1. CoNiCuAl3 (space group P4mm): PBEsol+SOC computed E_gap 0.0 eV
2. TiNi2Al5 (space group I4/mmm), (100) surface, 3.9 Å film: SG4 work function Φ 4.4 eV
3. CsLiCu2Br4 (space group I222): hybrid DFT (HSE06) computed min. direct gap 4.278 eV
4. Sc6TeO12 (space group R-3), In-on-Sc substitution, 1 in 12: hybrid DFT (HSE06) computed maximum bandgap in the neighbourhood of the Fermi energy 5.343 eV, computed energy gap between occupied and unoccupied states 5.343 eV
5. Hf3UN4 (space group Pm-3m): DFT (LDA) heat of formation -2.0 eV atom⁻¹
6. Y6PdBi2 (space group P-62m), (10-10) surface, 21.7 Å film: DFT (PBEsol) work function Φ 3.2 eV
7. TaNbSn2S4Se4 (space group P-1): HSE06+D3(BJ) computed E_gap 0.0 eV
8. RhPt2Zn3 (space group P4/mmm), (110) surface, 10.7 Å film: DFT (r2SCAN) (remark: doubtful) mean density of states in a window of roughly ±0.2 eV centred on EF 0.378 states/eV per atom
9. Mg2TiSiN4 (space group Pmn21), neutral Cu interstitial, 32-atom cell: r²SCAN+rVV10 computed maximum bandgap in the neighbourhood of the Fermi energy 2.704 eV, computed energy gap between occupied and unoccupied states 0.000 eV
10. HfGe, (001) film, about 10 Å thick, with Pb for the outermost Ge: DFT (r2SCAN) work function Φ 4.0 eV
11. CdSnZn2Te4 (space group I-4), (100) surface, 9.8 Å film: r²SCAN+rVV10 computed E_gap 1.0 eV
12. Li2NbVSe4 (space group P-6m2), (11-20) surface, 5.1 Å film: DFT (PBEsol) surface energy per unit area 1.0 J/m²
13. nickel phosphorus triselenide (NiPSe3) (space group R-3): TM (remark: not the ground state) magnetization M 0.4 μ_B/atom
14. TiV2C2 (space group Immm), (010) surface, 8.0 Å film: DFT (r2SCAN) mean distance to the closest neighbouring atom 1.990 Å, distance between the top and bottom atomic planes of the slab 6.199 Å, shortest interatomic distance 1.916 Å
15. scandium tribromide (ScBr3), O-on-Br substitution in a sheet, 1 in 24: r²SCAN+rVV10 work function Φ 7.6 eV
16. RbH3O2 (space group Cmc2_1), K-on-Rb substitution, 1 in 6: hybrid DFT (HSE06) computed maximum bandgap in the neighbourhood of the Fermi energy 5.958 eV, computed energy gap between occupied and unoccupied states 5.958 eV